Relaxed structures from a DFT study of these cases:
- the reaction Zr* + F* + Hacnac(g) → Zr(acnac)* + HF(g) (acnac = 4-iminopent-2-en-2-olate) at a top Zr atom (originally bonded to 6 F; already out on the surface, 6.4 Å from its lattice site) on fluorinated monoclinic ZrO2(-111), with 18.0 F per nm²
- the reaction Zr(acnac)* + 3 F* → Zr vacancy + ZrF3(acnac)(g) (acnac = 4-iminopent-2-en-2-olate) at a top Zr atom (originally bonded to 6 F; already out on the surface, 6.4 Å from its lattice site) on fluorinated monoclinic ZrO2(-111), with 18.0 F per nm²
- the reaction Zr* + 4 F* → Zr vacancy + ZrF4(g) at a top Zr atom (originally bonded to 6 F; already out on the surface, 6.4 Å from its lattice site) on fluorinated monoclinic ZrO2(-111), with 18.0 F per nm²
- the reaction Zr* + 4 F* + Hacnac(g) → Zr vacancy + ZrF3(acnac)(g) + HF(g) (acnac = 4-iminopent-2-en-2-olate) at a top Zr atom (originally bonded to 6 F; already out on the surface, 6.4 Å from its lattice site) on fluorinated monoclinic ZrO2(-111), with 18.0 F per nm²
- a top Zr atom (originally bonded to 6 F; already out on the surface, 6.4 Å from its lattice site) carrying 1 acnac (the surface has 1 F fewer; acnac = 4-iminopent-2-en-2-olate) on fluorinated monoclinic ZrO2(-111), with 18.0 F per nm²

They can include metastable forms and reference structures, such as a clean host or a free molecule. Learned potentials proposed many of the starting structures, and made any amorphous part.

A slab (C5F47H8NO49Zr36), relaxed in r2SCAN+rVV10 with the first 48 atoms held:
146
Lattice="11.9703 0 0 -4.9808 11.1149 0 0 0 30" pbc="T T F"
F 9.416 1.998 6.005
F 3.769 5.708 6.004
F -1.879 9.416 6
F 6.556 1.361 6.582
F 0.907 5.067 6.582
F 7.224 8.771 6.582
F 2.499 2.951 6.812
F 8.819 6.657 6.812
F 3.168 10.36 6.813
F -0.054 2.424 6.918
F 6.268 6.127 6.92
F 0.618 9.832 6.919
F 1.662 0.015 7.116
F 7.983 3.722 7.116
F 2.332 7.427 7.116
F 10.669 0.321 7.457
F 5.018 4.027 7.457
F -0.633 7.733 7.457
Zr 9.733 2.516 7.792
Zr 4.082 6.221 7.793
Zr -1.568 9.925 7.79
O 4.276 0.652 7.855
O -1.375 4.358 7.854
O 4.945 8.062 7.856
Zr 6.382 0.217 8.083
Zr 0.73 3.923 8.081
Zr 7.05 7.628 8.082
Zr 3.832 2.529 8.253
Zr -1.818 6.235 8.253
Zr 4.502 9.94 8.254
F 8.421 0.907 8.529
F 2.77 4.612 8.528
F -2.88 8.319 8.529
Zr 0.496 0.382 8.725
Zr 6.815 4.087 8.724
Zr 1.165 7.793 8.724
F 1.828 2.098 8.913
F 8.149 5.802 8.914
F 2.499 9.507 8.915
O 5.924 2.207 8.965
O 0.273 5.912 8.964
O 6.593 9.617 8.966
O -0.662 2.122 9.224
O 5.658 5.827 9.225
O 0.008 9.533 9.225
O 8.57 3.279 9.473
O 2.92 6.984 9.473
O -2.73 10.69 9.473
O 3.827 2.942 10.207
O -1.816 6.654 10.202
O 4.526 10.383 10.204
O 6.654 0.233 10.502
O 0.976 3.878 10.505
O 7.349 7.654 10.542
O 0.24 0.303 10.833
O 6.552 3.995 10.83
O 0.877 7.729 10.832
Zr 5.557 2.014 11.086
Zr -0.086 5.716 11.125
Zr 6.218 9.423 11.137
O 4.243 0.473 11.32
Zr -0.29 2.344 11.289
Zr 6.025 6.061 11.336
O 4.941 7.861 11.28
O -1.393 4.138 11.376
Zr 0.386 9.774 11.357
O 4.078 5.426 11.532
Zr 2.945 7.229 11.544
Zr -2.679 10.967 11.538
O 9.719 1.737 11.6
Zr 8.607 3.556 11.556
O -1.582 9.15 11.598
Zr 8.434 0.146 11.767
Zr 2.756 3.906 11.796
Zr -2.869 7.56 11.777
O 2.442 9.332 12.038
O 8.068 5.617 12.081
O 1.757 1.895 12.156
O 1.684 5.673 12.158
O 7.285 1.941 12.338
O -3.979 9.401 12.39
O 4.574 2.992 12.668
O -1.181 6.594 12.681
O 5.192 10.347 12.69
F -0.273 2.512 13.412
O 5.922 6.173 13.443
O 0.466 10.144 13.429
O 3.467 7.577 13.585
O 8.742 3.688 13.68
O -2.287 11.1 13.692
O 2.464 3.736 13.938
O -3.248 7.401 13.921
O 8.131 0.03 13.96
F 0.808 7.588 14.041
Zr 2.186 9.161 14.142
Zr 7.734 5.445 14.194
Zr 1.473 1.716 14.26
F 0.108 5.067 14.327
O 0.217 0.102 14.473
Zr 7.783 2.096 14.542
F 6.195 8.732 14.459
F 5.662 1.374 14.637
Zr 4.579 3.349 14.578
Zr -3.527 9.433 14.579
Zr -1.13 6.874 14.653
Zr 5.235 10.728 14.693
O 6.516 3.775 14.783
F 9.832 1.588 15.021
O -1.487 8.839 15.043
Zr 4.781 7.01 15.086
Zr -0.665 10.728 15.181
F 3.379 1.834 15.38
O 4.016 5.125 15.365
F 3.874 9.242 15.416
Zr 1.808 5.133 15.543
F -2.482 5.539 15.462
F 0.968 2.969 15.775
F 6.714 6.242 15.784
F 1.116 9.654 15.815
F 2.619 7.051 15.866
F -2.689 10.786 16.04
F 0.156 6.412 16.257
F 7.825 8.687 16.327
F 7.644 1.834 16.429
F 5.78 10.33 16.604
F 4.693 0.257 16.939
F 5.175 7.786 16.897
F 2.046 4.647 17.334
H 7.46 4.593 17.588
H 9.146 4.347 18.129
H -0.092 8.37 18.248
Zr 6.67 8.999 18.233
C 8.206 4.852 18.342
H -1.483 6.299 18.38
C 8.361 6.337 18.421
C -2.359 6.93 18.441
O 7.267 7.008 18.517
C -2.173 8.295 18.753
F 6.904 10.819 18.843
N -3.181 9.133 18.867
C -0.772 8.768 19.004
H -0.703 9.854 19.007
H -2.895 10.071 19.127
H 7.818 4.486 19.297
F 5.317 8.693 19.53
H -0.424 8.388 19.968

A slab (C5F47H8NO49Zr36), relaxed in r2SCAN+rVV10 with the first 48 atoms held:
146
Lattice="11.9703 0 0 -4.9808 11.1149 0 0 0 30" pbc="T T F"
F 9.416 1.998 6.005
F 3.769 5.708 6.004
F -1.879 9.416 6
F 6.556 1.361 6.582
F 0.907 5.067 6.582
F 7.224 8.771 6.582
F 2.499 2.951 6.812
F 8.819 6.657 6.812
F 3.168 10.36 6.813
F -0.054 2.424 6.918
F 6.268 6.127 6.92
F 0.618 9.832 6.919
F 1.662 0.015 7.116
F 7.983 3.722 7.116
F 2.332 7.427 7.116
F 10.669 0.321 7.457
F 5.018 4.027 7.457
F -0.633 7.733 7.457
Zr 9.733 2.516 7.792
Zr 4.082 6.221 7.793
Zr -1.568 9.925 7.79
O 4.276 0.652 7.855
O -1.375 4.358 7.854
O 4.945 8.062 7.856
Zr 6.382 0.217 8.083
Zr 0.73 3.923 8.081
Zr 7.05 7.628 8.082
Zr 3.832 2.529 8.253
Zr -1.818 6.235 8.253
Zr 4.502 9.94 8.254
F 8.421 0.907 8.529
F 2.77 4.612 8.528
F -2.88 8.319 8.529
Zr 0.496 0.382 8.725
Zr 6.815 4.087 8.724
Zr 1.165 7.793 8.724
F 1.828 2.098 8.913
F 8.149 5.802 8.914
F 2.499 9.507 8.915
O 5.924 2.207 8.965
O 0.273 5.912 8.964
O 6.593 9.617 8.966
O -0.662 2.122 9.224
O 5.658 5.827 9.225
O 0.008 9.533 9.225
O 8.57 3.279 9.473
O 2.92 6.984 9.473
O -2.73 10.69 9.473
O 3.83 2.95 10.208
O -1.81 6.649 10.203
O 4.528 10.39 10.195
O 6.651 0.235 10.499
O 0.986 3.908 10.51
O 7.336 7.648 10.529
O 0.226 0.296 10.831
O 6.549 4.001 10.831
O 0.888 7.715 10.837
Zr 5.549 2.02 11.092
Zr -0.086 5.723 11.135
Zr 6.218 9.423 11.132
O 4.252 0.472 11.325
Zr -0.273 2.342 11.299
Zr 6.026 6.063 11.332
O 4.926 7.862 11.281
O -1.385 4.145 11.38
Zr 0.382 9.771 11.35
O 4.069 5.424 11.549
Zr 2.952 7.225 11.542
Zr -2.686 10.98 11.543
O 9.728 1.742 11.618
Zr 8.614 3.565 11.554
O -1.577 9.151 11.579
Zr 8.434 0.157 11.746
Zr 2.741 3.88 11.803
Zr -2.868 7.565 11.765
O 2.453 9.329 12.035
O 1.767 1.9 12.102
O 8.081 5.618 12.068
O 7.281 1.955 12.323
O 1.675 5.666 12.264
O -3.967 9.385 12.359
O 4.541 2.992 12.691
O -1.161 6.637 12.681
O 5.156 10.324 12.67
F -0.242 2.531 13.402
O 5.978 6.269 13.424
O 0.463 10.085 13.429
O 3.404 7.525 13.617
O 8.724 3.705 13.681
O -2.257 11.093 13.679
O 8.114 0.053 13.938
O -3.253 7.403 13.914
O 2.388 3.719 13.966
F 0.887 7.498 14.092
Zr 2.217 9.208 14.135
Zr 7.725 5.45 14.192
O 0.225 0.051 14.286
Zr 1.478 1.691 14.327
F 0.008 5.051 14.339
F 6.234 8.754 14.424
Zr 7.74 2.111 14.526
F 5.634 1.368 14.596
Zr 4.524 3.385 14.599
Zr -3.54 9.434 14.564
Zr 5.268 10.815 14.649
Zr -1.183 6.884 14.663
O 6.475 3.79 14.756
F 9.805 1.645 14.982
Zr 1.874 5.563 15.07
Zr 4.871 7.115 15.078
O -1.496 8.847 15.056
O 4.048 5.253 15.167
Zr -0.669 10.73 15.169
F 3.381 1.854 15.417
F 3.972 9.285 15.353
F 9.44 5.583 15.509
F 6.716 6.229 15.806
F 1.14 9.673 15.798
F 0.679 2.253 15.956
F 2.756 7.217 15.977
F -2.74 10.824 15.996
F 0.159 6.569 16.191
F 7.81 8.697 16.33
F 7.606 1.808 16.404
F 5.897 10.472 16.521
F 1.864 4.538 16.639
F 4.69 0.249 16.924
F 5.281 7.856 16.898
H -0.764 8.562 18.17
Zr 6.652 9.101 18.239
H 1.135 2.644 18.446
O -3.286 9.005 18.744
N 0.176 0.014 18.914
H 11.332 0.621 18.947
F 4.97 9.713 18.946
C -2.292 9.777 19.019
C -0.958 9.107 19.098
C 2.543 0.018 19.239
C 1.296 0.661 19.185
F 6.572 7.514 19.294
H -0.151 9.814 19.272
C 1.234 2.141 19.412
H 3.422 0.606 19.453
H 2.131 2.513 19.902
H -0.976 8.361 19.896
H 0.362 2.405 20.012
